DFT results

We ran optB88-vdW on a (112̄0)-oriented trigonal LaLi₂NaP₂ surface (P3̄m1) (4.3 Å film) and found that its ionisation energy is 3.6 eV.